[r²SCAN-D4//ωB97X-D3(BJ)] gas-phase reaction Hf(N(CH3)2)4 + Si(NH2)4 → Hf(NHSi(NH2)3)(N(CH3)2)3 + HN(CH3)2, second reactant: a molecular model of an amino group; surface modeled: silicon nitride (remark: not checked against measurements; the new group bends back onto the metal, which a surface may not allow): ΔH_rxn at 298 K = -40.0 kJ/mol
[ωB97M(2)//PBE0-D3(BJ)] gas-phase reaction SbH2(OiPr) → SbH2(OH) + propene (remark: not checked against measurements): H_TS − H_reactants at 298 K, single step = 249.0 kJ/mol
[DFT-r2SCAN] the 180° domain wall on (11-20) in wurtzite GaP, the armchair inversion boundary (remark: not checked against measurements): domain wall energy per unit area = 293.7 mJ/m², E_a for one-step motion of the whole domain wall, per unit area = 297.7 mJ/m², change in polarization across the domain wall = 188.0 μC cm⁻²
[harmonic transition-state theory on RPBE//rev-vdW-DF2] the reaction Ni(CH3CH(CH3)NC(CH2)NCH(CH3)CH3)* → Ni* + CH3CH(CH3)NC(CH2)NCH(CH3)CH3* on Ni/Si-terminated NiSi(111): lg(k_fwd/s⁻¹) at 200 °C = 6.2, lg(k_fwd/s⁻¹) at 300 °C = 7.4, lg(k_fwd/s⁻¹) at 400 °C = 8.2, log₁₀(k_−1/s⁻¹), reverse step, per site with θ = 1 for each reacting adsorbate, T = 300 °C = 8.6
[r²SCAN-D4//ωB97X-D3(BJ)] process MnO₂(g) + e⁻ → MnO(g) + O⁺(g) + 2e⁻ (remark: not checked against measurements): reaction threshold energy from thermochemistry at 0 K = 18.36 eV
[rev-vdW-DF2] reaction MoCp(CO)2(NO)* → Mo(cyclo[CCHCHCHCH])(CO)2(NO)* + H* on Mo(110) precovered with 4.6 H per nm², cell cross-section 1.75 nm^2 (remark: the barrier may be too high, as the path starts above the reactants' lowest state): C-H bond length in the transition state (breaking bond) = 1.49 Å, ν_imag of the transition state (magnitude, slab frozen) = 1033 cm⁻¹, net Bader charge of the adsorbate at the transition state = -2.51 e, ZPE correction to the forward barrier = -0.19 eV
[DFT-r2SCAN] Ta (Im-3m), O migration by the interstitial mechanism, at the highest saddle for diffusion in three dimensions, O next to 4 Ta: Bader charge on O = -1.34 e, O Bader volume = 9.0 Å³
[DFT-PBEsol] wurtzite-type GaN with scandium substituted on 25% of the cation sites, (0001) film, -2% epitaxial strain, one Ga₃₆Sc₁₂N₄₈ SQS supercell (remark: the same calculation in r2SCAN+rVV10 missed its lab check): ordinary component of the high-frequency dielectric tensor, E ⊥ c = 6.07, high-frequency relative permittivity ε_∞ along c = 6.32
[a mean-field microkinetic model on rev-vdW-DF2 (worse than guessing on published processes)] thermal ALD of Rh on Rh(111) from Rh(C2H4)2Cp, then N2H4, doses: 10 Pa for 2 s then 100 Pa for 10 s, with 5 s purges (remark: this model missed its lab check; the model has no sink for the precursor's carbon, so any that stays limits growth; self-limited growth): net Rh deposition per ALD cycle at 400 °C = 2.5 atoms/nm²
[RPBE//r²SCAN+rVV10] clean Si(001)-2x1, Ge top layer, reaction BH3(g) → BH2* + H* (dissociative adsorption) at the two atoms of one dimer (bare Ge and bare Ge), periodic surface cell, 2.36 nm² (remark: r2SCAN+rVV10 missed its lab check on barriers): activation barrier from the adsorbed state = 0.17 eV, ΔE_TS with reactants at infinite separation as reference = -0.77 eV, barrier for the reverse reaction = 0.12 eV
[DFT-r2SCAN] amorphous mixed oxide of indium, gallium and zinc in the atomic proportions 1:3:2, Ga atom (bonded to 5 O; 3.80 Å from the defect) at an O vacancy holding two H (charge +2; as one H on metal and a hydroxyl; the missing O was bonded to 1 Ga and 3 Zn; nearest metals Ga at 1.7 Å, Zn at 2.1 Å, Zn at 2.2 Å, Zn at 2.7 Å and Ga at 3.0 Å) (remark: such values missed their lab check; a learned potential made the glass; includes a lasting rearrangement of the glass): C_Q(⁷¹Ga) = -17.0 MHz, electric field gradient asymmetry parameter = 0.60
[r²SCAN ΔSCF on r²SCAN+rVV10 geometries] amorphous Si₃N₄ with NH₂ and NH surface densities of 4.3 and 4.3 nm⁻², respectively, Br atom (no bond to the surface; accepting 3 H bonds from N) of reacted HBr (split into Br (with no bond to the surface) and H (on N)), 0.86 nm⁻² coverage (remark: its lab check passed, but had no case like this; one small patch, and a learned potential made the glass; the surface is metastable, as it has a lower form; other products may be lower): Br 3d5/2 binding energy (referenced to the vacuum level of the adsorbate-free surface, calibrated to one measured line) = 71.33 eV
[one-shot HSE06 on r²SCAN+rVV10 orbitals and geometries] freestanding ZrO₂ membrane with (001) faces and 7 cation layers, derived from the monoclinic P21/c polymorph, clean surface (remark: this method missed its lab check; the k-mesh can miss a band edge): IE from the bulk valence band edge (two-face mean) = 8.34 eV
[r²SCAN+rVV10 on rescaled rev-vdW-DF2 geometries] Mg in place of one Si atom in the top plane of the Co/Si-terminated CoSi(100) surface (remark: the same calculation in rev-vdW-DF2 missed its lab check on pure metals; the slab may have a lower magnetic state): energy of the impurity at this site relative to the same kind of site 4.4 Å deep (negative means more stable here) = -0.60 eV
[r²SCAN+rVV10] freestanding (001)-oriented brookite (Pbca) TiO₂ film 7 cation layers thick, Miller indices referred to a 9.2 × 5.4 × 5.1 Å cell, clean surface (remark: the same calculation in HSE06 missed its lab check; the k-mesh can miss a band edge): IE from the bulk valence band edge (two-face mean) = 7.49 eV
[HSE06 on r²SCAN geometries] low-density non-crystalline InGaZnO₄ (mass density 5.24 g/cm³), H atom (neighbours Zn at 1.66 Å (which has 3 O), In at 1.97 Å (4 O); nearest O at 2.55 and 2.59 Å) at an O vacancy holding one H (charge 0; as H on metal; the missing O was bonded to 1 Ga and 2 Zn; nearest metals Ga at 1.7 Å, Zn at 1.8 Å, Zn at 1.8 Å, In at 3.1 Å and Zn at 3.5 Å) (remark: a learned potential made the glass; it may ionize in a larger cell; this form is never the stable one in HSE06): s-channel spin population in the atom's projector augmented-wave sphere = 0.023 electrons
[CCSD(T)//ωB97X-D3(BJ)] the gas-phase abstraction In(CH3)3 + CH3 → In(CH2)(CH3)2 + CH4: ΔH_rxn at 298 K = -18.9 kJ/mol
[HSE06 (partly with r²SCAN force constants) + 3- and 4-phonon and isotope scattering] alpha-Ga2O3 (R-3c) (remark: not checked against measurements): average scattering rate τ⁻¹ of 1.5 THz phonons at 300 K = 46 ns⁻¹, average scattering rate τ⁻¹ of 2 THz phonons at 300 K = 83 ns⁻¹, average scattering rate τ⁻¹ of 3 THz phonons at 300 K = 220 ns⁻¹, average scattering rate τ⁻¹ of 4 THz phonons at 300 K = 430 ns⁻¹, average scattering rate τ⁻¹ of 6 THz phonons at 300 K = 470 ns⁻¹, average scattering rate τ⁻¹ of 8 THz phonons at 300 K = 980 ns⁻¹
[HSE06 on r²SCAN geometries] amorphous mixed oxide of indium, gallium and zinc in the atomic proportions 4:1:1, In atom (neighbours O at 2.17, 2.21, 2.24, 2.25 and 2.26 Å; H at 1.85 Å; nearest metal Ga at 3.20 Å; 1.85 Å from the defect) at an O vacancy holding one H (charge -1; as H on metal; the missing O was bonded to 4 In; nearest metals Ga at 1.7 Å, In at 1.7 Å, In at 1.8 Å, In at 3.2 Å and Zn at 3.6 Å) (remark: such values missed their lab check, which had only other elements; a learned potential made the glass; it may ionize in a larger cell; metals trap two of the electrons, and in HSE06 such forms are almost never as stable as charge +1): C_Q(¹¹⁵In) = 176 MHz, electric field gradient asymmetry parameter = 0.69
[r²SCAN + Landauer transport] substitutional Mo on Ni sites at the Σ3 (112)[1-10] STGB in CsCl-structured NiAl, areal solute density 1.24 atoms/nm² (remark: this method missed its lab check on pure metals' clean boundaries; may not be converged): solute contribution to the specific grain boundary resistance = 0.323 fΩ m², ASR (area-specific resistance) = 0.614 fΩ m², average probability of electron reflection = 39.1 %, Landauer conductance per unit area = 0.6371 ×10¹⁵ S/m²
[ωB97M-V//ωB97X-D3(BJ)] NCO⁺ formation by elimination of neutral PH₂ from gas-phase PH₂(NCO)⁺ (remark: not checked against measurements): ΔE of dissociation at 0 K = 5.95 eV
[PBE0-D3(BJ)] gas-phase reaction In(tBu)Cl2 → InHCl2 + Me2C=CH2: absolute value of the TS imaginary frequency = 1074 cm⁻¹, breaking C-H bond length in the transition state = 1.660 Å, breaking In-C bond length in the transition state = 2.291 Å, forming In-H bond length in the transition state = 1.865 Å
[ωB97M-V//ωB97X-D3(BJ)] gaseous AlH3(AsH3), name: (arsine)trihydridoaluminium (remark: not checked against measurements): vertical ionization energy = 10.33 eV, IP_ad = 9.14 eV, adiabatic electron affinity for forming the anion as weakly bound fragments = 0.61 eV, vertical detachment energy of the anion (weakly bound fragments) = 2.88 eV
[r²SCAN+rVV10] a-SiO₂ slab with 4.1 surface OH per nm², reaction O-H* + MoCl5 → O-MoCl4* + HCl at a full inhibitor layer of (dimethylamino)trimethylsilane (bound by SiMe3(NMe2) + H* → SiC3H9* + C2H7N; 2.8 per nm²), less one molecule per cell,, simulation cell cross-section 1.45 nm² (remark: not checked against measurements; one patch of a glass that a learned potential made; the slab has a lower form): ΔE‡ relative to the separated reactants = 0.18 eV, E_a from the adsorbed state = 0.84 eV, E_TS(inhibited) − E_TS(uninhibited), each at its best site = 0.59 eV, energy of the separated products relative to the separated reactants = 0.12 eV
[detailed balance with unit sticking on optB88-vdW//rev-vdW-DF2] CH₃OH/Al₃Sc(111) with mixed Al/Sc termination (remark: the same calculation in rev-vdW-DF2 missed its lab check on binding energies): log10(k_d/s⁻¹) for desorption at 200 °C = 6.4, log10(k_d/s⁻¹) for desorption at 300 °C = 8.0, log10(k_d/s⁻¹) for desorption at 400 °C = 9.0
[DFT-HSE06] wurtzite InN (P63mc), O on N's site (remark: a further charge may be stable; this method missed its lab check): q_max (stable charge states) = 1 e, lowest thermodynamically stable charge state = 0.00 e
[DFT-PBEsol] GaN in the flat-layer P6_3/mmc-type hexagonal structure (planarity imposed), 8.33% of cation sites occupied by Sc, zero stress, one Ga₄₄Sc₄N₄₈ special quasirandom structure (SQS): lattice parameter a = 3.344 Å, cell parameter c = 4.665 Å
[ωB97M-V/C-PCM//B3LYP-D4] aqueous cleavage of the Si-O bond of Si(OH)3-OH by two HF, explicit solvation by 3 extra waters, 1 molar etchant in preassociated form, associative channel (remark: this method missed its lab check): Gibbs free energy barrier at 25 °C (largest rise from the reactants or any preceding minimum) = 62.6 kJ/mol, decadic logarithm of the Eyring–Polanyi rate per bond in s⁻¹ at 25 °C with the pre-formed etchant complex at 1 mol dm⁻³ = 1.8
[transition-state theory on HSE06-D3(BJ)//r²SCAN+rVV10] H-passivated Si(110), reaction SnCl4(g) + H* → SnCl3* + HCl(g) (exchange with a surface group; the two bonds swap partners) at a surface Si atom, periodic surface cell, 1.25 nm² (remark: not checked against measurements): log10(rate/s⁻¹) per free site from the gas at 1 Torr, 400 °C = -8.2, log10(rate/s⁻¹) per free site from the gas at 1 Torr, 600 °C = -5.8, log10(rate/s⁻¹) per free site from the gas at 1 Torr, 800 °C = -4.2, log10(rate/s⁻¹) per free site from the gas at 1 Torr, 1000 °C = -3.1, base-10 logarithm of the rate constant (s⁻¹) at 400 °C, with the adsorbed state as the initial state = -0.2, base-10 logarithm of the rate constant (s⁻¹) at 600 °C, with the adsorbed state as the initial state = 2.8
[ωB97X-D3(BJ)] gaseous SnMe3Cl⁻, doublet, anion of: chlorotrimethyltin: maximum Hirshfeld spin population on a single CH3 ligand = 0.19, spin population (Hirshfeld) of the chlorine atom = 0.17
[DFT-PBEsol] Ru, Ir_Ru (remark: this method missed its lab check): Ω_rel = 0.7 Å³, biaxial strain coefficient of the formation energy, (001) plane, tensile strain positive = -18 meV/%, dE_f/dε (uniaxial stress ∥ [100], tensile ε > 0) = -6 meV/%
[scalar-relativistic r²SCAN] isolated neutral Sc–Br atom pair, for the lowest-energy unrestricted determinant found: number of spin-up minus spin-down electrons with the atoms 2 Å apart = 2, number of spin-up minus spin-down electrons with the atoms 2.2 Å apart = 2